Computed values

- zinc-blende CdS (F-43m), Ge on S's site: r²SCAN (remark: this charge state isn't settled) d_min(Ge–S), q = +1 2.37 angstrom, germanium displacement from the lattice site in the +1 charge state 0.85 angstrom
- 2H-MoS2 (P63/mmc), Ge on Mo's site: r2SCAN+rVV10 (remark: this charge state isn't settled) d_min(Ge–S), q = 0 2.41 angstrom, germanium displacement from the lattice site in the 0 charge state 0.03 angstrom